First-principles data

compound & symmetry & case & method & remark & formation energy [eV] \\
\hline
monoclinic Ru$_{2}$Mo$_{2}$CN & No. 6 & neutral N-on-Ru antisite (next to 2 C and 1 N), vs. pure elements, 36 atoms/cell & DFT-PBEsol & doubtful: it relaxed to a cell whose proportions differ from the given one's by over 8% & 1.4 \\